r2SCAN run on Na4BeN2 (space group R-3m) finished: mean atomic volume = 14.5 Å3/atom